PBEsol run on Zr4MoGa [P4/mcc, No. 124] finished: bulk modulus B = 122 GPa
HSE06 run on Ti2Ru [P-3m1, No. 164] finished: ΔEf = -0.65 eV/atom
HSE06 run on LuFeGe2 [Cmcm], on the lattice of YFeGe2 finished: calculated bandgap energy = 0.00 eV
r2SCAN run on Ba2MnP2O8 [C2/m], -1.6% biaxial strain in the (001) plane finished: me* = 1.23 m_e
PET-OMat-S (machine-learned potential) run on Ti5AgIn4 [P4/mmm] (remark: without LO-TO splitting) finished: ω_max(Γ) = 226 cm^-1
PBEsol run on Hf3Co2Ru2Si5 [Pmm2, No. 25] finished: mean atomic volume = 15.8 Å3/atom
r2SCAN run on Al4SnSb2Se [I-42m, No. 121], fixed Ga4SnSb2Se cell finished: ΘD (elastic) = 299.6 K
CAM-B3LYP run on RbYbSe2 [R-3m], -0.5% biaxial strain in the (0001) plane (remark: 4f levels left out) finished: calculated Eg (direct) = 6.246 eV
PBEsol run on TaCo5Al4 [P4/mmm, No. 123], pressurized to 12 GPa finished: mean atomic volume = 11.1 Å3/atom
PBEsol run on Li3BiO4 [I-42m, No. 121] finished: c33 = 74.06 GPa, c44 = 43.65 GPa, VRH Poisson's ratio = 0.321
r2SCAN run on BaMo2O4 [I41/amd] finished: net magnetic moment μ = 0.00 μB per atom
MS-B86bl run on Ba2LaTaO6 [C2/m, No. 12], uniaxial [100] strain of -1% finished: calculated Eg (direct) = 3.984 eV
LDA run on Sc5Co4Sn [P4/mmm, No. 123] finished: mean atomic volume = 15.4 Å3/atom
r2SCAN run on LaCo2 [Fd-3m, No. 227], AFM stacking of FM (001) layers (remark: doubtful: it includes the strain energy of another functional's geometry) finished: energy difference ΔE relative to the calculation started from ferromagnetic (FM) order = 105.7 meV per Co atom
r2SCAN run on Ti2TaV3C4 [P-3m1, No. 164] finished: N(E) within ~0.2 eV of EF = 0.454 states/eV per atom, DOS spin polarization near EF = 20.62 %, maximum atom-resolved spin moment = 0.863 Bohr magnetons
PBEsol+DMFT run on Nb4WCr3N4 [Amm2, No. 38] finished: maximum long-time d-shell magnetic moment in the paramagnetic phase = 0.126 Bohr magnetons, maximum instantaneous local moment of a d shell = 1.943 Bohr magnetons, quasi-particle mass in units of the bare band mass = 1.175